DFT results

| crystal | symmetry | case | theory | work function [eV] |
|---|---|---|---|---|
| ordered PtGe0.5Si0.5 | Pmn21, no. 31 | (100) surface, 9.1 Å thick | DFT-PBEsol | 4.93 |